Simulation summary

We ran DFT (r2SCAN) on Al₂Fr₂As₂O₇ (space group Imm2) and found that its electron density of states mass is 1.5 m_e, its effective density of conduction states at 300 K is 4.6e+19 per cm³, its distance to the next conduction band is 0.99 eV, its hole mass is 6.4 m_e, its hole density of states mass is 13 m_e and its effective density of valence states at 300 K is 1.2e+21 per cm³.
When Ag₅F₇ (space group P1̄) is calculated with DFT (r2SCAN), the electron density of states mass is 4.5 m_e, the effective density of conduction states at 300 K is 2.4e+20 per cm³, the distance to the next conduction band of its spin is 0.16 eV, the hole mass is 4.9 m_e, the hole density of states mass is 11 m_e and the effective density of valence states at 300 K is 8.9e+20 per cm³.
When ThAgFrS₃ (space group Cmcm) is calculated with r2SCAN+rVV10, the electron density of states mass is 1.6 m_e, the effective density of conduction states at 300 K is 5.3e+19 per cm³, the distance to the next conduction band is 0.00 eV, the hole mass is 1.3 m_e, the hole density of states mass is 2.2 m_e and the effective density of valence states at 300 K is 8e+19 per cm³.
We ran r2SCAN+rVV10 on CsAu2SbSe4 (space group I222) and found that its electron density of states mass is 0.82 m_e, its effective density of conduction states at 300 K is 1.9e+19 per cm³, its distance to the next conduction band is 1.20 eV, its hole mass is 0.77 m_e, its hole density of states mass is 0.93 m_e and its effective density of valence states at 300 K is 2.2e+19 per cm³.